Task: estimate the r²SCAN result for Zr2ZnGa2 (Fdd2).
Answer: plasma frequency 3.50 eV, rms Fermi velocity 3.74 ×10⁵ m/s, resistivity times mean free path 15.4 ×10⁻¹⁶ Ω m², lowest plasma frequency 2.90 eV, highest plasma frequency 4.04 eV and resistivity times mean free path along best axis 12.0 ×10⁻¹⁶ Ω m²

Q: What does r²SCAN+rVV10 give for Er7FeI12 (R-3)?
A: The hole mass (in the ab plane) is 2.0 m_e and the hole mass (along c) is 1.4 m_e.

Q: What does r²SCAN+rVV10 give for TlSrPO4 (P21/m)?
A: The mean electron mass is 0.98 electron masses.

Task: estimate the HSE06 result for NaMnSb (P4/nmm).
Answer: calculated band gap 1.31 eV

Q: What does r²SCAN+U give for Ba3Cr2PuO9 (P-3m1)?
A: The largest spin moment within a sphere is 2.33 μB.

Q: What does HSE06 give for KCoCdH6 (P312)?
A: The calculated band gap is 3.43 eV.

Task: estimate the r²SCAN+U result for Ni3(PO4)2 (Cmce).
Answer: electron density of states mass 4.2 m_e, effective density of conduction states at 300 K 2.2e+20 per cm³, distance to the next conduction band of its spin 0.00 eV, distance to the conduction bottom of the other spin 0.23 eV, hole mass 4.2 m_e and hole density of states mass 3.1 m_e

Q: What does r²SCAN give for NiRuAs (F-43m)?
A: The interband ε2 (0.5 eV) is 19, the interband ε2 (0.75 eV) is 26, the interband ε2 (1 eV) is 39, the interband ε2 (1.25 eV) is 27, the interband ε2 (1.5 eV) is 21 and the interband ε2 (2 eV) is 16.

Task: estimate the r²SCAN result for Ta2MoIr (Fm-3m).
Answer: mean Bader basin volume (Ta) 13.5 Å³, mean Bader basin volume (Mo) 16.7 Å³ and mean Bader basin volume (Ir) 21.3 Å³

Q: What does r²SCAN+rVV10 give for La4AsTe2S (P2/m)?
A: The elastic constant (C11) is 115 GPa, the elastic constant (C12) is 34.6 GPa, the elastic constant (C13) is 53.1 GPa, the elastic constant (C22) is 115 GPa, the elastic constant (C23) is 52.7 GPa and the elastic constant (C33) is 100 GPa.

Task: estimate the HSE06 result for HfZrSi2 (Pmn21).
Answer: calculated band gap with spin-orbit coupling 0.00 eV

Task: estimate the r²SCAN result for Ti4Ru (R-3m).
Answer: volume 15.9 Å³ per atom

Task: estimate the r²SCAN result for Sr12Au6Sn (Im-3).
Answer: volume 35.7 Å³ per atom

Task: estimate the r²SCAN result for nickel diphosphide (Pnnm).
Answer: interband ε2 (0.5 eV) 4.0, interband ε2 (0.75 eV) 6.3, interband ε2 (1 eV) 6.5, interband ε2 (1.25 eV) 16, interband ε2 (1.5 eV) 25 and interband ε2 (2 eV) 29

Q: What does r²SCAN+rVV10 give for C10H12ClCuNO4 (P-1)?
A: The nearest neighbours (H–C) is 1.08 Å, the nearest neighbours (C–O) is 1.26 Å, the nearest neighbours (N–C) is 1.34 Å, the nearest neighbours (C–Cl) is 1.81 Å and the nearest neighbours (Cu–O) is 1.96 Å.

Q: What does r²SCAN give for Y4PtTeS2 (P2/m)?
A: The interband ε2 (3 eV) is 6.1 and the interband ε2 (5 eV) is 7.3.

Q: What does r²SCAN give for Ba3Au2 (P-3m1)?
A: The resistivity times mean free path along worst axis is 25.3 ×10⁻¹⁶ Ω m².

Q: What does r²SCAN give for Y3Co4Ga2 (C2/m)?
A: The log moment slope with log volume is 1.18 and the hydrostatic bulk modulus is 90.2 GPa.

Q: What does r²SCAN give for YPd2Al (P63/mmc)?
A: The shear modulus is 38.5 GPa, the Young's modulus is 104 GPa, the Poisson ratio is 0.35, the density is 7.30 g/cm³, the hydrostatic bulk modulus is 112 GPa and the universal anisotropy index is 0.05.

Task: estimate the r²SCAN+U result for CsNiFeF6 (Imma).
Answer: mean electron mass 11.00 electron masses

Q: What does r²SCAN give for Sc2Mn3Ru (P63/mmc)?
A: The energy of formation is -0.27 eV per atom.

Q: What does r²SCAN + SOC give for BaLuCuSe2S (Cmcm)?
A: The valence split off energy is 0.13 eV, the valence spin splitting is 0.00 meV, the valence spin splitting coefficient α is 0.00 eV Å, the conduction spin splitting is 0.00 meV and the conduction spin splitting coefficient α is 0.00 eV Å.

Q: What does r²SCAN give for NaMgIrO4 (Imma)?
A: The electron mass (along b) is 4.6 m_e and the electron mass (along a) is 21 m_e.

Q: What does r²SCAN+rVV10 give for RbLiTcCl6 (P-31c)?
A: The field gradient Vzz (Cl) is 15.0 ×10²¹ V/m², the field gradient's asymmetry (Cl) is 0.14, the quadrupole coupling size (Cl) is 29.6 MHz and the highest NQR line (Cl) is 14.9 MHz.